Calculated properties

Calculations on the band of the Si-O stretch of OH bonded to Hf and Si (one mode per cell) at the reacting site after the step O-HfI3* + H2O → O-HfI2(OH)* + HI (earlier: HfI4 binds at O-H and loses I as HI) on α-cristobalite SiO2(101) with 4.9 single silanols per nm² (1.6 nm² cell) with rev-vdW-DF2 (remark: such values missed their lab check in r2SCAN+rVV10; the product may have lower forms; less sure, as it couples to atoms that were held) yield a harmonic wavenumber of 791 cm-1.
With ωB97M-V/SMD//B3LYP-D4, we obtain for the aqueous cleavage of the Si-H bond of SiH(GeH3)2-H (a cluster model of SiGe) by water (helped by NH3) (3 further explicit waters, etchant at 1 mol/L, associative path) (remark: this method missed its lab check; rough, as its top isn't a saddle) a gas-phase electronic part of the Gibbs energy barrier at 25 °C of 75.8 kJ/mol, a continuum solvation part of the Gibbs energy barrier at 25 °C of -19.1 kJ/mol, a zero-point part of the Gibbs energy barrier at 25 °C of -5.3 kJ/mol, a thermal enthalpy part of the Gibbs energy barrier at 25 °C of -0.1 kJ/mol and an entropic (-TΔS) part of the Gibbs energy barrier at 25 °C of 51.5 kJ/mol.
Calculations on the mean spectrum of 64 random O atoms in amorphous InGaO_x (In/Ga = 1/5) (pristine structure, 1 eV smearing, energy scale set by matching the ZnO peak to experiment) with r2SCAN with half a core hole (remark: such values missed their lab check; a learned potential made the glass) yield an onset of the O K-edge absorption (where the cross-section reaches 0.25 Mb) of 532.68 eV, a centroid of the O K-edge absorption (over 528 to 548 eV) of 539.28 eV, a peak energy of the O K-edge absorption (1st of 2 peaks) of 535.1 eV and a peak energy of the O K-edge absorption (2nd of 2 peaks) of 539.2 eV.
With PBEsol, we obtain for polar orthorhombic (Pca21) HfO2 with Mg on 6.25% of the cation sites and compensating vacancies on 3.12% of the O sites ((111) film at -2% biaxial strain, one quasi-random Hf30Mg2O62 cell, uniform polarization reversal with the polar and spacer layers swapping roles) (remark: not checked against measurements) a switching barrier of 55.3 meV per formula unit, an energy of the reversed state relative to the start, with the dopants left in place of 48.7 meV per formula unit and a spontaneous polarization (half the charge switched along c) of 47.8 μC/cm².
With HSE06, we obtain for the Ge–Y complex (Ge(La)–Y(La)) in A-La2O3 (charge 0, spin 1/2, about Cs symmetry, nucleus: La with 7 O at 2.34 to 2.70 Å, 3.45 Å from the atom with the most spin, mean of 2 alike) (remark: this charge is never the stable one) a net spin on the atom (in its Voronoi cell) of 0.005 electrons, a net d spin on the atom (in its PAW sphere) of 0.002 electrons and a net f spin on the atom (in its PAW sphere) of 0.001 electrons.
Calculations on vacancy-mediated Pd diffusion in Si2Ta [P6222, hexagonal] (substitutional on the Ta site, paired with V_Ta) with PBEsol on r2SCAN geometries (remark: not checked against measurements) yield a solute-vacancy binding energy (positive if they attract) of 0.14 eV.
Calculations on an O atom (bonded to 3 In and 1 Ga at 2.12 to 2.23 Å) in amorphous InGaO_x (In/Ga = 3/1) (no defects, quench #7) with HSE06 on r2SCAN geometries (remark: such values missed their lab check; a learned potential made the glass) yield a quadrupole coupling C_Q of ¹⁷O of -2.62 MHz.
With r2SCAN+rVV10, we obtain for a near-interface oxygen vacancy in the a-Al2O3/SnO(001) stack (at a depth of 1.1 Å in amorphous Al2O3 from interface 1) (remark: one site in one model; shallow levels aren't counted) a stable charge across the gap of SnO of 0.00 e.
Calculations on a Si dangling bond (backed by two Si and one Ge) with added H near the interface of SiO2 on Si0.5Ge0.5(001) strained to Si (within Si0.5Ge0.5, 0.8 Å from interface no. 2) with HSE06 (remark: one site in one model) yield a net spin moment (charge state 0) of 0.00 μB.
Calculations on Hg on the Ga site in zinc-blende GaP [F-43m, cubic] (charge 0, spin 1/2, about Cs symmetry, nucleus: P with 3 Ga at 2.32 to 2.35 Å and 1 Hg at 2.48 Å, 4.05 Å from the atom with the most spin, mean of 2 alike) with r2SCAN on HSE06 geometries (remark: probably depends on the cell's size; sensitive to the k-mesh; the isotropic part lacks core polarization) yield an isotropic ³¹P hyperfine coupling a of 19.7 MHz and an axial ³¹P hyperfine coupling b (A∥ = a + 2b) of 19.4 MHz.
With r2SCAN, we obtain for Mo on one Ru site paired with F displaced from the center of a second, vacant Ru site in Ru [P63/mmc, hexagonal] (separated by 2.08 Å, their lattice sites by 2.65 Å, 2 host atoms adjacent to both, 2 Ru around F, 96-site supercell) (remark: this method missed its lab check on indium's pairs in Cu and Ag; may include binding to the vacancy beside F; the interaction reaches far, so further shells and periodic images may matter) a binding energy (positive if they attract) of 0.458 eV.
Calculations on lead- and fluorine-doped TiO2 anatase (1 Pb in place of titanium and 2 F in place of oxygen in 16 formula units) (lowest-energy config. found, stress = 0, SG P-4m2, ideal anatase axes, a ≤ b) with PBEsol (remark: not checked against measurements) yield a lattice constant a of 3.776 Å, a lattice constant b of 3.776 Å, a lattice constant c of 10.054 Å and a volume per formula unit of 35.84 Å³.
With HSE06, we obtain for Sc on the Ga site in AlGaSb2 [P-4m2, tetragonal] (chemically ordered alloy) a distance from the Sc atom to its nearest neighbour, Sb (charge 0) of 2.80 Å and a displacement of the Sc atom from the lattice site (charge 0) of 0.04 Å.
With r2SCAN+rVV10 on rescaled rev-vdW-DF2 geometries, we obtain for one Zn atom filling a single Ti vacancy 5.1 Å beneath the Si/Ti-terminated (0001) facet of Ti5Si3 (remark: the same calculation in rev-vdW-DF2 missed its lab check on pure metals; the slab may have a lower magnetic state) a substitution energy (Zn taken from solid Zn, Ti returned to solid Ti) of 1.92 eV.
With RPBE//r2SCAN+rVV10, we obtain for the reaction In(CH3)3(g) → In(CH3)2* + CH3* (dissociative adsorption; In(CH3)2 goes to the Sb atom and CH3 to the Al atom) at two bonded surface atoms (bare Al and bare Sb) on clean AlSb(110) (1.61 nm² cell) (remark: not checked against measurements) a reaction energy (from the separated reactants to the product) of -0.74 eV.
Calculations on the recoil ejection of Si from the surface of Si0.5Ge0.5(100)-(2×1), with one H on each dimer atom, then modified (H replaced by F: 6.5 per nm²) (kick along the outward normal to the Si atom and not to its ligands, which has 3 Si-F and 1 Si-Ge bonds to the surface or its ligands and lies 0.98 Å below the highest atom, 1.22 nm² cell at 0 K) with r2SCAN molecular dynamics (remark: not checked against measurements; may be off, as the trajectory didn't conserve energy well; it passes close to another atom) yield a threshold recoil energy (at which the Si leaves as SiF3) of 5.40 eV.